DFT results

We ran rev-vdW-DF2 on Ru(CH2C(CH)CH2) adsorbed on Al-terminated RuAl(100) (remark: this method missed its lab check) and found that its formation energy referenced to solid Ru and gas-phase CH4 and H2 is 4.94 eV.
When fluorinated bixbyite In2O3(111), with 3.4 bridging F per nm², after adsorbing 1.1 HF per nm² (1.78 nm² cell) is calculated with r2SCAN+rVV10 (remark: a rebuilt layer, which a real surface needn't reach), the N_broken (back bonds, per cell) is 4.